Task: estimate the r2SCAN result for Mn substituting for Si in Pt2Si (space group I4/mmm) (1 in 8) (remark: doubtful: the cell's symmetry or starting geometry may have kept it from a lower structure).
Answer: average DOS within approximately ±0.4 eV of the Fermi level 0.340 states/eV per atom

Q: What does WC give for a ReO3-type calcium hexafluorozirconate(001) slab (12.8 Å slab)?
A: The ionization potential (IP) is 9.41 eV.